1. trigonal lanthanum magnesium tungsten oxide La$_4$MgW$_8$O$_{27}$ (space group No. 165): r2SCAN ΔE$_f$ -2.71 eV atom⁻¹
2. monoclinic copper tantalum oxide Cu$_2$Ta$_4$O$_{11}$ (space group No. 9): r2SCAN+U ΔE$_f$ -2.69 eV atom⁻¹
3. 6H-AlAs: r2SCAN ΔE$_f$ -0.62 eV atom⁻¹ [expt.: AlAs (zincblende, F-43m): formation enthalpy = -116.3 kJ/mol (300 K)]
4. orthorhombic thallium mercury sulfide Tl$_2$HgS$_4$ (space group No. 19): r2SCAN+rVV10 ΔE$_f$ -0.23 eV atom⁻¹
5. SrRh2Al4Si2 (space group P4/mmm): r2SCAN ΔE$_f$ -0.69 eV atom⁻¹
6. tetragonal Ir$_3$Ga$_4$Al intermetallic (space group No. 118): r2SCAN ΔE$_f$ -0.59 eV atom⁻¹
7. cubic ScOs intermetallic (space group No. 221): r2SCAN ΔE$_f$ -0.35 eV atom⁻¹
8. trigonal sodium praseodymium tin selenide NaPrSnSe$_3$ (space group No. 156): r2SCAN+rVV10 ΔE$_f$ -1.42 eV atom⁻¹
9. KMnVO4 (space group R-3): r2SCAN+U ΔE$_f$ -2.36 eV atom⁻¹
10. trigonal TlSbAsO$_6$ (space group No. 149): r2SCAN+rVV10 ΔE$_f$ -1.30 eV atom⁻¹
11. tetragonal lithium cadmium aluminum antimonide LiCdAl$_3$Sb$_4$ (space group No. 111): r2SCAN+rVV10 ΔE$_f$ -0.25 eV atom⁻¹
12. Sc2Si3 (space group Fdd2): r2SCAN ΔE$_f$ -0.60 eV atom⁻¹
13. orthorhombic lanthanum germanide LaGe$_5$ (space group No. 71): r2SCAN ΔE$_f$ -0.27 eV atom⁻¹
14. orthorhombic Y$_3$As$_2$Se (space group No. 71): r2SCAN ΔE$_f$ -1.95 eV atom⁻¹
15. IrPdIn2 (space group Fm-3m): r2SCAN+rVV10 ΔE$_f$ -0.35 eV atom⁻¹
16. scheelite LuVO$_4$: HSE06 ΔE$_f$ -3.05 eV atom⁻¹